| formula | space group | method | E_form [eV/atom] |
|---|---|---|---|
| orthorhombic VK2O3 | Cmcm | r2SCAN+U+rVV10 | -2.30 |
| CaRh2O4 | Pnma | r²SCAN | -1.67 |